{"compound": "ErBiO₃", "space_group": "R3c", "method": "r2SCAN", "κ_L along a at room temperature (BTE, r2SCAN) [W m⁻¹ K⁻¹]": 3.44, "b-axis κ_l at room temperature obtained by solving the BTE with the r²SCAN functional [W m⁻¹ K⁻¹]": 3.44, "lattice thermal conductivity along [001] at room temperature obtained by solving the BTE with r2SCAN force constants [W m⁻¹ K⁻¹]": 3.49, "mean free path above which phonons carry half of the heat at room temperature (Boltzmann transport, r²SCAN) [nm]": 30.3, "lattice contribution to the thermal conductivity at room temperature (directional average, single isotope per element, r2SCAN + BTE) [W m⁻¹ K⁻¹]": 3.46, "proportion of heat-carrying phonon scattering due to four-phonon interactions in an r2SCAN BTE calculation at room temperature [%]": 13.2}
{"compound": "Cu₂CdGeTeS₃", "space_group": "Cm", "method": "r2SCAN+rVV10", "κ_L along a at room temperature (BTE, r2SCAN) [W m⁻¹ K⁻¹]": 3.93, "b-axis κ_l at room temperature obtained by solving the BTE with the r²SCAN functional [W m⁻¹ K⁻¹]": 3.67, "lattice thermal conductivity along [001] at room temperature obtained by solving the BTE with r2SCAN force constants [W m⁻¹ K⁻¹]": 3.44, "mean free path above which phonons carry half of the heat at room temperature (Boltzmann transport, r²SCAN) [nm]": 129.2, "lattice contribution to the thermal conductivity at room temperature (directional average, single isotope per element, r2SCAN + BTE) [W m⁻¹ K⁻¹]": 3.63, "proportion of heat-carrying phonon scattering due to four-phonon interactions in an r2SCAN BTE calculation at room temperature [%]": 16.0}
{"compound": "Mg₂ZnSe₂S", "space_group": "Cmc2₁", "method": "r2SCAN", "κ_L along a at room temperature (BTE, r2SCAN) [W m⁻¹ K⁻¹]": 9.83, "b-axis κ_l at room temperature obtained by solving the BTE with the r²SCAN functional [W m⁻¹ K⁻¹]": 10.78, "lattice thermal conductivity along [001] at room temperature obtained by solving the BTE with r2SCAN force constants [W m⁻¹ K⁻¹]": 11.18, "mean free path above which phonons carry half of the heat at room temperature (Boltzmann transport, r²SCAN) [nm]": 144.4, "lattice contribution to the thermal conductivity at room temperature (directional average, single isotope per element, r2SCAN + BTE) [W m⁻¹ K⁻¹]": 11.01, "proportion of heat-carrying phonon scattering due to four-phonon interactions in an r2SCAN BTE calculation at room temperature [%]": 10.9}
{"compound": "TbScS₃", "space_group": "Pnma", "method": "r2SCAN+rVV10", "κ_L along a at room temperature (BTE, r2SCAN) [W m⁻¹ K⁻¹]": 2.60, "b-axis κ_l at room temperature obtained by solving the BTE with the r²SCAN functional [W m⁻¹ K⁻¹]": 2.36, "lattice thermal conductivity along [001] at room temperature obtained by solving the BTE with r2SCAN force constants [W m⁻¹ K⁻¹]": 2.21, "mean free path above which phonons carry half of the heat at room temperature (Boltzmann transport, r²SCAN) [nm]": 14.7, "lattice contribution to the thermal conductivity at room temperature (directional average, single isotope per element, r2SCAN + BTE) [W m⁻¹ K⁻¹]": 2.41, "proportion of heat-carrying phonon scattering due to four-phonon interactions in an r2SCAN BTE calculation at room temperature [%]": 14.2}
{"compound": "CsPt₂S₃", "space_group": "R3̄m", "method": "r2SCAN", "κ_L along a at room temperature (BTE, r2SCAN) [W m⁻¹ K⁻¹]": 3.78, "b-axis κ_l at room temperature obtained by solving the BTE with the r²SCAN functional [W m⁻¹ K⁻¹]": 3.78, "lattice thermal conductivity along [001] at room temperature obtained by solving the BTE with r2SCAN force constants [W m⁻¹ K⁻¹]": 0.51, "mean free path above which phonons carry half of the heat at room temperature (Boltzmann transport, r²SCAN) [nm]": 18.1, "lattice contribution to the thermal conductivity at room temperature (directional average, single isotope per element, r2SCAN + BTE) [W m⁻¹ K⁻¹]": 2.73, "proportion of heat-carrying phonon scattering due to four-phonon interactions in an r2SCAN BTE calculation at room temperature [%]": 12.9}
{"compound": "Zn3In2Te6", "space_group": "R3", "method": "r2SCAN", "κ_L along a at room temperature (BTE, r2SCAN) [W m⁻¹ K⁻¹]": 3.07, "b-axis κ_l at room temperature obtained by solving the BTE with the r²SCAN functional [W m⁻¹ K⁻¹]": 3.07, "lattice thermal conductivity along [001] at room temperature obtained by solving the BTE with r2SCAN force constants [W m⁻¹ K⁻¹]": 3.04, "mean free path above which phonons carry half of the heat at room temperature (Boltzmann transport, r²SCAN) [nm]": 92.5, "lattice contribution to the thermal conductivity at room temperature (directional average, single isotope per element, r2SCAN + BTE) [W m⁻¹ K⁻¹]": 3.09, "proportion of heat-carrying phonon scattering due to four-phonon interactions in an r2SCAN BTE calculation at room temperature [%]": 8.8}
{"compound": "CuIn3Se5", "space_group": "P1", "method": "r2SCAN", "κ_L along a at room temperature (BTE, r2SCAN) [W m⁻¹ K⁻¹]": 2.91, "b-axis κ_l at room temperature obtained by solving the BTE with the r²SCAN functional [W m⁻¹ K⁻¹]": 3.20, "lattice thermal conductivity along [001] at room temperature obtained by solving the BTE with r2SCAN force constants [W m⁻¹ K⁻¹]": 3.43, "mean free path above which phonons carry half of the heat at room temperature (Boltzmann transport, r²SCAN) [nm]": 84.3, "lattice contribution to the thermal conductivity at room temperature (directional average, single isotope per element, r2SCAN + BTE) [W m⁻¹ K⁻¹]": 3.13, "proportion of heat-carrying phonon scattering due to four-phonon interactions in an r2SCAN BTE calculation at room temperature [%]": 13.0}
{"compound": "CoPt₃O₆", "space_group": "Cmmm", "method": "r2SCAN", "remark": "without scattering by spins", "κ_L along a at room temperature (BTE, r2SCAN) [W m⁻¹ K⁻¹]": 22.78, "b-axis κ_l at room temperature obtained by solving the BTE with the r²SCAN functional [W m⁻¹ K⁻¹]": 19.39, "lattice thermal conductivity along [001] at room temperature obtained by solving the BTE with r2SCAN force constants [W m⁻¹ K⁻¹]": 33.59, "lattice contribution to the thermal conductivity at room temperature (directional average, single isotope per element, r2SCAN + BTE) [W m⁻¹ K⁻¹]": 25.47, "lattice thermal conductivity along the most conductive direction at room temperature (BTE, r2SCAN) [W m⁻¹ K⁻¹]": 33.59}
{"compound": "Ba₂ZnSe₃", "space_group": "Pnma", "method": "r2SCAN", "κ_L along a at room temperature (BTE, r2SCAN) [W m⁻¹ K⁻¹]": 0.93, "b-axis κ_l at room temperature obtained by solving the BTE with the r²SCAN functional [W m⁻¹ K⁻¹]": 1.78, "lattice thermal conductivity along [001] at room temperature obtained by solving the BTE with r2SCAN force constants [W m⁻¹ K⁻¹]": 0.99, "mean free path above which phonons carry half of the heat at room temperature (Boltzmann transport, r²SCAN) [nm]": 17.6, "lattice contribution to the thermal conductivity at room temperature (directional average, single isotope per element, r2SCAN + BTE) [W m⁻¹ K⁻¹]": 1.24, "proportion of heat-carrying phonon scattering due to four-phonon interactions in an r2SCAN BTE calculation at room temperature [%]": 7.0}
{"compound": "ordered In₀.₇₅Ga₀.₂₅Sb", "space_group": "P4̄3m", "method": "r2SCAN+rVV10", "κ_L along a at room temperature (BTE, r2SCAN) [W m⁻¹ K⁻¹]": 11.83, "b-axis κ_l at room temperature obtained by solving the BTE with the r²SCAN functional [W m⁻¹ K⁻¹]": 11.83, "lattice thermal conductivity along [001] at room temperature obtained by solving the BTE with r2SCAN force constants [W m⁻¹ K⁻¹]": 11.83, "mean free path above which phonons carry half of the heat at room temperature (Boltzmann transport, r²SCAN) [nm]": 187.9, "lattice contribution to the thermal conductivity at room temperature (directional average, single isotope per element, r2SCAN + BTE) [W m⁻¹ K⁻¹]": 11.89, "proportion of heat-carrying phonon scattering due to four-phonon interactions in an r2SCAN BTE calculation at room temperature [%]": 19.7}
{"compound": "tetragonal chalcocite (Cu₂S)", "method": "r2SCAN+rVV10", "κ_L along a at room temperature (BTE, r2SCAN) [W m⁻¹ K⁻¹]": 1.32, "b-axis κ_l at room temperature obtained by solving the BTE with the r²SCAN functional [W m⁻¹ K⁻¹]": 1.32, "lattice thermal conductivity along [001] at room temperature obtained by solving the BTE with r2SCAN force constants [W m⁻¹ K⁻¹]": 1.01, "mean free path above which phonons carry half of the heat at room temperature (Boltzmann transport, r²SCAN) [nm]": 13.3, "lattice contribution to the thermal conductivity at room temperature (directional average, single isotope per element, r2SCAN + BTE) [W m⁻¹ K⁻¹]": 1.22, "proportion of heat-carrying phonon scattering due to four-phonon interactions in an r2SCAN BTE calculation at room temperature [%]": 15.3, "observed": "Cu2S (phase not stated): thermal conductivity 0.00418 W/(cm K) (293.2 K, electrical conductivity 370 S/cm), thermal conductivity 0.00418 W/(cm K) (293.2 K)"}
{"compound": "Cu₄TiTe₄", "space_group": "I4̄2m", "method": "r2SCAN", "κ_L along a at room temperature (BTE, r2SCAN) [W m⁻¹ K⁻¹]": 3.98, "b-axis κ_l at room temperature obtained by solving the BTE with the r²SCAN functional [W m⁻¹ K⁻¹]": 3.98, "lattice thermal conductivity along [001] at room temperature obtained by solving the BTE with r2SCAN force constants [W m⁻¹ K⁻¹]": 3.40, "mean free path above which phonons carry half of the heat at room temperature (Boltzmann transport, r²SCAN) [nm]": 82.6, "lattice contribution to the thermal conductivity at room temperature (directional average, single isotope per element, r2SCAN + BTE) [W m⁻¹ K⁻¹]": 3.82, "proportion of heat-carrying phonon scattering due to four-phonon interactions in an r2SCAN BTE calculation at room temperature [%]": 10.2}
{"compound": "ordered CdTe₀.₂Se₀.₈", "space_group": "P3m1", "method": "r2SCAN+rVV10", "κ_L along a at room temperature (BTE, r2SCAN) [W m⁻¹ K⁻¹]": 3.32, "b-axis κ_l at room temperature obtained by solving the BTE with the r²SCAN functional [W m⁻¹ K⁻¹]": 3.32, "lattice thermal conductivity along [001] at room temperature obtained by solving the BTE with r2SCAN force constants [W m⁻¹ K⁻¹]": 2.50, "mean free path above which phonons carry half of the heat at room temperature (Boltzmann transport, r²SCAN) [nm]": 54.4, "lattice contribution to the thermal conductivity at room temperature (directional average, single isotope per element, r2SCAN + BTE) [W m⁻¹ K⁻¹]": 3.10, "proportion of heat-carrying phonon scattering due to four-phonon interactions in an r2SCAN BTE calculation at room temperature [%]": 32.3}
{"compound": "BiO(PO₄)", "space_group": "P2₁2₁2₁", "method": "r2SCAN", "κ_L along a at room temperature (BTE, r2SCAN) [W m⁻¹ K⁻¹]": 4.88, "b-axis κ_l at room temperature obtained by solving the BTE with the r²SCAN functional [W m⁻¹ K⁻¹]": 2.75, "lattice thermal conductivity along [001] at room temperature obtained by solving the BTE with r2SCAN force constants [W m⁻¹ K⁻¹]": 3.46, "mean free path above which phonons carry half of the heat at room temperature (Boltzmann transport, r²SCAN) [nm]": 42.0, "lattice contribution to the thermal conductivity at room temperature (directional average, single isotope per element, r2SCAN + BTE) [W m⁻¹ K⁻¹]": 3.71, "proportion of heat-carrying phonon scattering due to four-phonon interactions in an r2SCAN BTE calculation at room temperature [%]": 10.8}
{"compound": "HgAl2Te4", "space_group": "I-4", "method": "r2SCAN", "κ_L along a at room temperature (BTE, r2SCAN) [W m⁻¹ K⁻¹]": 1.87, "b-axis κ_l at room temperature obtained by solving the BTE with the r²SCAN functional [W m⁻¹ K⁻¹]": 1.87, "lattice thermal conductivity along [001] at room temperature obtained by solving the BTE with r2SCAN force constants [W m⁻¹ K⁻¹]": 1.81, "mean free path above which phonons carry half of the heat at room temperature (Boltzmann transport, r²SCAN) [nm]": 95.5, "lattice contribution to the thermal conductivity at room temperature (directional average, single isotope per element, r2SCAN + BTE) [W m⁻¹ K⁻¹]": 1.87, "proportion of heat-carrying phonon scattering due to four-phonon interactions in an r2SCAN BTE calculation at room temperature [%]": 13.0}
{"compound": "KCuScTe₃", "space_group": "Cmcm", "method": "r2SCAN", "remark": "without scattering by electrons; metallic, and in good metals electrons carry most of the heat; the lattice part leaves out scattering by electrons, so may be too high", "κ_L along a at room temperature (BTE, r2SCAN) [W m⁻¹ K⁻¹]": 1.78, "b-axis κ_l at room temperature obtained by solving the BTE with the r²SCAN functional [W m⁻¹ K⁻¹]": 0.32, "lattice thermal conductivity along [001] at room temperature obtained by solving the BTE with r2SCAN force constants [W m⁻¹ K⁻¹]": 0.95, "lattice contribution to the thermal conductivity at room temperature (directional average, single isotope per element, r2SCAN + BTE) [W m⁻¹ K⁻¹]": 1.02, "lattice thermal conductivity along the most conductive direction at room temperature (BTE, r2SCAN) [W m⁻¹ K⁻¹]": 1.78}
{"compound": "monoclinic WO₃", "space_group": "P2₁/c", "method": "r2SCAN", "κ_L along a at room temperature (BTE, r2SCAN) [W m⁻¹ K⁻¹]": 10.01, "b-axis κ_l at room temperature obtained by solving the BTE with the r²SCAN functional [W m⁻¹ K⁻¹]": 5.89, "lattice thermal conductivity along [001] at room temperature obtained by solving the BTE with r2SCAN force constants [W m⁻¹ K⁻¹]": 7.35, "mean free path above which phonons carry half of the heat at room temperature (Boltzmann transport, r²SCAN) [nm]": 14.7, "lattice contribution to the thermal conductivity at room temperature (directional average, single isotope per element, r2SCAN + BTE) [W m⁻¹ K⁻¹]": 7.08, "proportion of heat-carrying phonon scattering due to four-phonon interactions in an r2SCAN BTE calculation at room temperature [%]": 8.7}
{"compound": "AgCuGa2Te2Se2", "space_group": "C2", "method": "r2SCAN+rVV10", "κ_L along a at room temperature (BTE, r2SCAN) [W m⁻¹ K⁻¹]": 2.20, "b-axis κ_l at room temperature obtained by solving the BTE with the r²SCAN functional [W m⁻¹ K⁻¹]": 1.92, "lattice thermal conductivity along [001] at room temperature obtained by solving the BTE with r2SCAN force constants [W m⁻¹ K⁻¹]": 2.30, "mean free path above which phonons carry half of the heat at room temperature (Boltzmann transport, r²SCAN) [nm]": 61.5, "lattice contribution to the thermal conductivity at room temperature (directional average, single isotope per element, r2SCAN + BTE) [W m⁻¹ K⁻¹]": 2.22, "proportion of heat-carrying phonon scattering due to four-phonon interactions in an r2SCAN BTE calculation at room temperature [%]": 19.9}
{"compound": "CaGe(BO₃)₂", "space_group": "R3̄", "method": "r2SCAN", "κ_L along a at room temperature (BTE, r2SCAN) [W m⁻¹ K⁻¹]": 15.45, "b-axis κ_l at room temperature obtained by solving the BTE with the r²SCAN functional [W m⁻¹ K⁻¹]": 15.45, "lattice thermal conductivity along [001] at room temperature obtained by solving the BTE with r2SCAN force constants [W m⁻¹ K⁻¹]": 8.37, "mean free path above which phonons carry half of the heat at room temperature (Boltzmann transport, r²SCAN) [nm]": 47.2, "lattice contribution to the thermal conductivity at room temperature (directional average, single isotope per element, r2SCAN + BTE) [W m⁻¹ K⁻¹]": 13.39, "proportion of heat-carrying phonon scattering due to four-phonon interactions in an r2SCAN BTE calculation at room temperature [%]": 3.3}
{"compound": "AgAlTe₂", "space_group": "I4̄2d", "method": "r2SCAN+rVV10", "κ_L along a at room temperature (BTE, r2SCAN) [W m⁻¹ K⁻¹]": 1.53, "b-axis κ_l at room temperature obtained by solving the BTE with the r²SCAN functional [W m⁻¹ K⁻¹]": 1.53, "lattice thermal conductivity along [001] at room temperature obtained by solving the BTE with r2SCAN force constants [W m⁻¹ K⁻¹]": 1.42, "mean free path above which phonons carry half of the heat at room temperature (Boltzmann transport, r²SCAN) [nm]": 43.8, "lattice contribution to the thermal conductivity at room temperature (directional average, single isotope per element, r2SCAN + BTE) [W m⁻¹ K⁻¹]": 1.50, "proportion of heat-carrying phonon scattering due to four-phonon interactions in an r2SCAN BTE calculation at room temperature [%]": 26.7}
{"compound": "orthorhombic ZnSiN₂", "method": "r2SCAN", "κ_L along a at room temperature (BTE, r2SCAN) [W m⁻¹ K⁻¹]": 50.73, "b-axis κ_l at room temperature obtained by solving the BTE with the r²SCAN functional [W m⁻¹ K⁻¹]": 52.18, "lattice thermal conductivity along [001] at room temperature obtained by solving the BTE with r2SCAN force constants [W m⁻¹ K⁻¹]": 60.24, "mean free path above which phonons carry half of the heat at room temperature (Boltzmann transport, r²SCAN) [nm]": 701.4, "lattice contribution to the thermal conductivity at room temperature (directional average, single isotope per element, r2SCAN + BTE) [W m⁻¹ K⁻¹]": 56.23, "proportion of heat-carrying phonon scattering due to four-phonon interactions in an r2SCAN BTE calculation at room temperature [%]": 4.0}
{"compound": "alpha-GaN", "method": "r2SCAN", "κ_L along a at room temperature (BTE, r2SCAN) [W m⁻¹ K⁻¹]": 229.66, "b-axis κ_l at room temperature obtained by solving the BTE with the r²SCAN functional [W m⁻¹ K⁻¹]": 229.66, "lattice thermal conductivity along [001] at room temperature obtained by solving the BTE with r2SCAN force constants [W m⁻¹ K⁻¹]": 231.60, "mean free path above which phonons carry half of the heat at room temperature (Boltzmann transport, r²SCAN) [nm]": 356.8, "lattice contribution to the thermal conductivity at room temperature (directional average, single isotope per element, r2SCAN + BTE) [W m⁻¹ K⁻¹]": 314.85, "proportion of heat-carrying phonon scattering due to four-phonon interactions in an r2SCAN BTE calculation at room temperature [%]": 5.7, "observed": "thermal conductivity 2 W/(cm K) (single crystal, 1e+18 carriers per cm³, in the basal plane, 298 K, n-type, laser flash), thermal conductivity 2 W/(cm K), or 200 W/(m K) (single crystal, 1e+18 carriers per cm³, along c, 298 K, n-type, laser flash)"}
{"compound": "SiTeS", "space_group": "P21/c", "method": "r2SCAN+rVV10", "κ_L along a at room temperature (BTE, r2SCAN) [W m⁻¹ K⁻¹]": 1.02, "b-axis κ_l at room temperature obtained by solving the BTE with the r²SCAN functional [W m⁻¹ K⁻¹]": 1.70, "lattice thermal conductivity along [001] at room temperature obtained by solving the BTE with r2SCAN force constants [W m⁻¹ K⁻¹]": 3.20, "mean free path above which phonons carry half of the heat at room temperature (Boltzmann transport, r²SCAN) [nm]": 22.8, "lattice contribution to the thermal conductivity at room temperature (directional average, single isotope per element, r2SCAN + BTE) [W m⁻¹ K⁻¹]": 1.95, "proportion of heat-carrying phonon scattering due to four-phonon interactions in an r2SCAN BTE calculation at room temperature [%]": 15.5}
{"compound": "LiGaSe₂", "space_group": "Pna2₁", "method": "r2SCAN", "κ_L along a at room temperature (BTE, r2SCAN) [W m⁻¹ K⁻¹]": 7.46, "b-axis κ_l at room temperature obtained by solving the BTE with the r²SCAN functional [W m⁻¹ K⁻¹]": 7.09, "lattice thermal conductivity along [001] at room temperature obtained by solving the BTE with r2SCAN force constants [W m⁻¹ K⁻¹]": 8.50, "mean free path above which phonons carry half of the heat at room temperature (Boltzmann transport, r²SCAN) [nm]": 127.5, "lattice contribution to the thermal conductivity at room temperature (directional average, single isotope per element, r2SCAN + BTE) [W m⁻¹ K⁻¹]": 7.94, "proportion of heat-carrying phonon scattering due to four-phonon interactions in an r2SCAN BTE calculation at room temperature [%]": 13.0}
{"compound": "LuGaO3", "space_group": "P63cm", "method": "r2SCAN", "κ_L along a at room temperature (BTE, r2SCAN) [W m⁻¹ K⁻¹]": 14.20, "b-axis κ_l at room temperature obtained by solving the BTE with the r²SCAN functional [W m⁻¹ K⁻¹]": 14.20, "lattice thermal conductivity along [001] at room temperature obtained by solving the BTE with r2SCAN force constants [W m⁻¹ K⁻¹]": 17.09, "mean free path above which phonons carry half of the heat at room temperature (Boltzmann transport, r²SCAN) [nm]": 141.5, "lattice contribution to the thermal conductivity at room temperature (directional average, single isotope per element, r2SCAN + BTE) [W m⁻¹ K⁻¹]": 15.35, "proportion of heat-carrying phonon scattering due to four-phonon interactions in an r2SCAN BTE calculation at room temperature [%]": 3.3}
{"compound": "TlGe₃SbTe₅", "space_group": "R3m", "method": "r2SCAN+rVV10", "κ_L along a at room temperature (BTE, r2SCAN) [W m⁻¹ K⁻¹]": 1.06, "b-axis κ_l at room temperature obtained by solving the BTE with the r²SCAN functional [W m⁻¹ K⁻¹]": 1.06, "lattice thermal conductivity along [001] at room temperature obtained by solving the BTE with r2SCAN force constants [W m⁻¹ K⁻¹]": 0.53, "mean free path above which phonons carry half of the heat at room temperature (Boltzmann transport, r²SCAN) [nm]": 4.2, "lattice contribution to the thermal conductivity at room temperature (directional average, single isotope per element, r2SCAN + BTE) [W m⁻¹ K⁻¹]": 0.88, "proportion of heat-carrying phonon scattering due to four-phonon interactions in an r2SCAN BTE calculation at room temperature [%]": 14.8}
{"compound": "Dy₃CrO₆", "space_group": "R3̄", "method": "r2SCAN", "remark": "without scattering by spins", "κ_L along a at room temperature (BTE, r2SCAN) [W m⁻¹ K⁻¹]": 12.95, "b-axis κ_l at room temperature obtained by solving the BTE with the r²SCAN functional [W m⁻¹ K⁻¹]": 12.95, "lattice thermal conductivity along [001] at room temperature obtained by solving the BTE with r2SCAN force constants [W m⁻¹ K⁻¹]": 10.43, "lattice contribution to the thermal conductivity at room temperature (directional average, single isotope per element, r2SCAN + BTE) [W m⁻¹ K⁻¹]": 12.15, "lattice thermal conductivity along the most conductive direction at room temperature (BTE, r2SCAN) [W m⁻¹ K⁻¹]": 12.95}
{"compound": "Ag₂SiO₃", "space_group": "P2₁2₁2₁", "method": "r2SCAN", "κ_L along a at room temperature (BTE, r2SCAN) [W m⁻¹ K⁻¹]": 1.98, "b-axis κ_l at room temperature obtained by solving the BTE with the r²SCAN functional [W m⁻¹ K⁻¹]": 1.07, "lattice thermal conductivity along [001] at room temperature obtained by solving the BTE with r2SCAN force constants [W m⁻¹ K⁻¹]": 1.39, "mean free path above which phonons carry half of the heat at room temperature (Boltzmann transport, r²SCAN) [nm]": 6.5, "lattice contribution to the thermal conductivity at room temperature (directional average, single isotope per element, r2SCAN + BTE) [W m⁻¹ K⁻¹]": 1.49, "proportion of heat-carrying phonon scattering due to four-phonon interactions in an r2SCAN BTE calculation at room temperature [%]": 13.0}
{"compound": "CaPb₂O₃", "space_group": "Pnma", "method": "r2SCAN", "κ_L along a at room temperature (BTE, r2SCAN) [W m⁻¹ K⁻¹]": 1.77, "b-axis κ_l at room temperature obtained by solving the BTE with the r²SCAN functional [W m⁻¹ K⁻¹]": 7.18, "lattice thermal conductivity along [001] at room temperature obtained by solving the BTE with r2SCAN force constants [W m⁻¹ K⁻¹]": 2.18, "mean free path above which phonons carry half of the heat at room temperature (Boltzmann transport, r²SCAN) [nm]": 23.4, "lattice contribution to the thermal conductivity at room temperature (directional average, single isotope per element, r2SCAN + BTE) [W m⁻¹ K⁻¹]": 3.73, "proportion of heat-carrying phonon scattering due to four-phonon interactions in an r2SCAN BTE calculation at room temperature [%]": 8.1}
{"compound": "ZnAlSbTe", "space_group": "R3m", "method": "r2SCAN", "κ_L along a at room temperature (BTE, r2SCAN) [W m⁻¹ K⁻¹]": 16.03, "b-axis κ_l at room temperature obtained by solving the BTE with the r²SCAN functional [W m⁻¹ K⁻¹]": 16.03, "lattice thermal conductivity along [001] at room temperature obtained by solving the BTE with r2SCAN force constants [W m⁻¹ K⁻¹]": 14.41, "mean free path above which phonons carry half of the heat at room temperature (Boltzmann transport, r²SCAN) [nm]": 91.7, "lattice contribution to the thermal conductivity at room temperature (directional average, single isotope per element, r2SCAN + BTE) [W m⁻¹ K⁻¹]": 16.10, "proportion of heat-carrying phonon scattering due to four-phonon interactions in an r2SCAN BTE calculation at room temperature [%]": 15.1}
{"compound": "LiCaP", "space_group": "Pnma", "method": "r2SCAN", "κ_L along a at room temperature (BTE, r2SCAN) [W m⁻¹ K⁻¹]": 4.83, "b-axis κ_l at room temperature obtained by solving the BTE with the r²SCAN functional [W m⁻¹ K⁻¹]": 5.76, "lattice thermal conductivity along [001] at room temperature obtained by solving the BTE with r2SCAN force constants [W m⁻¹ K⁻¹]": 3.48, "mean free path above which phonons carry half of the heat at room temperature (Boltzmann transport, r²SCAN) [nm]": 21.6, "lattice contribution to the thermal conductivity at room temperature (directional average, single isotope per element, r2SCAN + BTE) [W m⁻¹ K⁻¹]": 4.77, "proportion of heat-carrying phonon scattering due to four-phonon interactions in an r2SCAN BTE calculation at room temperature [%]": 6.0}
{"compound": "Sr3BiN", "space_group": "Pm-3m", "method": "r2SCAN", "κ_L along a at room temperature (BTE, r2SCAN) [W m⁻¹ K⁻¹]": 2.87, "b-axis κ_l at room temperature obtained by solving the BTE with the r²SCAN functional [W m⁻¹ K⁻¹]": 2.87, "lattice thermal conductivity along [001] at room temperature obtained by solving the BTE with r2SCAN force constants [W m⁻¹ K⁻¹]": 2.87, "mean free path above which phonons carry half of the heat at room temperature (Boltzmann transport, r²SCAN) [nm]": 7.0, "lattice contribution to the thermal conductivity at room temperature (directional average, single isotope per element, r2SCAN + BTE) [W m⁻¹ K⁻¹]": 2.87, "proportion of heat-carrying phonon scattering due to four-phonon interactions in an r2SCAN BTE calculation at room temperature [%]": 15.1}